Computed values

With DFT (PBEsol), we obtain for the band of the wag of CH2 bonded to C and O (the higher in wavenumber of 2 such; one mode per cell) at the reacting site after the step O-HfCl3* + glycol → O-HfCl2(OCH2CH2OH)* + HCl (earlier: HfCl4 binds at O-H and loses Cl as HCl) on α-cristobalite SiO2(101) with 4.9 single silanols per nm² (1.6 nm² cell) (remark: such values missed their lab check in r2SCAN+rVV10; another conformer than in r2SCAN+rVV10; the product may have lower forms) a band position (harmonic approximation) of 1365 1/cm.
Calculations on the band of the rock of SiH3 bonded to O (2 modes per cell) at the reacting site before the step O-H* + O-SiH3* → (O)2SiH2* + H2 (earlier: SiH3(NiPr2) binds at O-H and loses NiPr2 as HNiPr2) on amorphous InGaZnO4 slab bearing 6.9 OH per square nanometer of surface (1.2 nm² surface cell) with rev-vdW-DF2 (remark: such values missed their lab check in r2SCAN+rVV10; one small patch, and a learned potential made the glass) yield an ω_harm (intensity-weighted mean) of 703 1/cm.
Calculations on the band of the umbrella of CH3 bonded to Si (3 modes per cell) at the reacting site after the step SiMe3(NMe2) → SiMe3* + NMe2* on Mo(110)-(2×1)-O with O in threefold hollows at half-monolayer coverage (1.1 nm² surface cell) with rev-vdW-DF2 (remark: such values missed their lab check in r2SCAN+rVV10; the product may have lower forms) yield an ω_harm (intensity-weighted mean) of 1242 1/cm.
With r²SCAN+rVV10, we obtain for the band of the bend of SiH bonded to three Si (8 modes per cell) at the reacting site after the step GaCl3(g) → GaCl2* + Cl* (at two bonded surface atoms (bare Si and bare Si)) on (110)-oriented silicon with hydrogen surface termination outside the reaction site (1.3 nm² surface cell) (remark: the product may have lower forms) an ω_harm (intensity-weighted mean) of 627 1/cm and a harmonic frequency ω of the deuterated analog (D for H) of 470 1/cm.
With rev-vdW-DF2, we obtain for the band of the rock of CH3 bonded to In (the lower in wavenumber of 2 such; 2 modes per cell) at the reacting site after the step O-H* + InMe3 → O-InMe2* + CH4 on hydroxylated m-HfO2(-111) with 2.3 terminal and 2.3 bridging OH groups per nm² (1.3 nm² surface cell) (remark: such values missed their lab check in r2SCAN+rVV10; the product may have lower forms) an ω_harm (intensity-weighted mean) of 662 1/cm.
Calculations on the band of the antisymmetric Si-C stretch of CH3 bonded to Si (mixed with the rock of CH3 bonded to Si; 2 modes per cell) at the reacting site before the step SiMe3* → SiMe2* + Me* (earlier: SiMe3(NMe2) dissociates at its bond to NMe2) on Ir(111) with no preadsorbed species (1.0 nm² surface cell) with rev-vdW-DF2 (remark: such values missed their lab check in r2SCAN+rVV10) yield an ω_harm (intensity-weighted mean) of 647 1/cm.
Calculations on the band of the bend of OH bonded to two Al (mixed with the rock of CH3 bonded to Si; the lower in wavenumber of 2 such; 6 modes per cell) at the reacting site before the step O-SiMe3* + TiCl4 → O-TiCl3* + SiMe3Cl (earlier: SiMe3(NMe2) binds at O-H and loses NMe2 as HNMe2) on α-Al2O3(0001) (hydroxylated, bridging OH: 15.3 nm⁻²) (1.4 nm² surface cell) with DFT (PBEsol) (remark: such values missed their lab check in r2SCAN+rVV10) yield an ω_harm (intensity-weighted mean) of 841 1/cm.